Formula	Space group	Case	Functional	Remark	Change in the ideal tensile strength from the pure host's [%]
TiN	Fm-3m, No. 225	ordered V-for-Ti substitution (1 per 8 Ti sites), neutral Ti7VN8 cell of symmetry Fm-3m, in tension along [100], other stresses relaxed	DFT-r2SCAN	not checked against measurements; earlier instabilities weren't tested; the pure host has one before its peak; too small to tell from the k-mesh's error	-0.1